Computed values

Within rMS-RPBEl, a neutral missing Mo atom (V_Mo) (site 1 of 3) in trigonal TaMo3S7Te (P3m1, trigonal) (36 atoms/cell) is found to have a D(E) averaged from about 0.4 eV below to about 0.4 eV above EF of 0.331 states/eV per atom.
A (010) slab of monoclinic BiMnSe3 (P21/m, monoclinic) (5.5 Å thin film) was studied in PBEsol, where its WF equals 5.00 eV.
orthorhombic Sr5Pb3F (Fmmm, orthorhombic) was studied in r2SCAN, where its D(E) averaged from about 0.4 eV below to about 0.4 eV above EF equals 0.567 states/eV per atom.
A (110) slab of cubic SiN2 (Pa-3, cubic) (7.9 Å thin film) was studied in HSE06, where its calculated smallest direct gap equals 1.966 eV.
Within MACE-MPA-0 (machine-learned potential), monoclinic Cu2HgIn2S5 (Cm, monoclinic) is found to have an E_form of -0.42 eV per atom.
Within PBEsol, Nb substituting for V in VRh3 (Pm-3m) (1 in 8) is found to have a substitution energy of -0.48 eV.
Within LDA, the (100) surface of Ni2GaGe2 (Pmmn) (8.0 Å film) is found to have a calculated VBM–CBM gap of 0.00 eV.
The (10-10) surface of Hf2Ni4ZnIn (P-3m1) (7.2 Å film) was studied in optPBE-vdW, where its D(E) averaged from about 0.2 eV below to about 0.2 eV above EF equals 0.602 states/eV per atom.
A neutral missing Pt atom (V_Pt) (5-fold site) in tetragonal CaPt2ZnSi (P4/nmm, tetragonal) (30 atoms/cell) was studied in r2SCAN, where its D(E) averaged from about 0.4 eV below to about 0.4 eV above EF equals 0.463 states/eV per atom.
Within PBEsol, monoclinic CsSnBiI4Br2 (Cc, monoclinic) is found to have a hole eff. mass (directional harmonic avg.) of 2.911 mₑ.
Within HSE06, a freestanding sheet of Sn2NiF6 is found to have a valence band maximum below the vacuum level of 7.82 eV.
Within r2SCAN-L, a neutral O interstitial in CdZn3S3Se (Cm) (32-atom cell, from the pure elements) (remark: doubtful: it includes the strain energy of another functional's geometry) is found to have a defect formation enthalpy ΔHf of 0.10 eV.
The (001) surface of Li4SeO5 (C2/c) (7.8 Å film) was studied in LDA, where its valence band maximum below the vacuum level equals 5.62 eV.
Within r2SCAN, a (100) slab of tetragonal LaGa3Al (I4mm, tetragonal) (4.5 Å thin film) is found to have a WF of 4.35 eV.
The (0001) surface of In2Te (P-3m1) (16.6 Å film) was studied in WC, where its WF equals 3.63 eV.
Within HSE06, tetragonal Nb2MoSi2 (P4/mbm, tetragonal) is found to have a mean atomic volume of 15.1 Å^3/atom.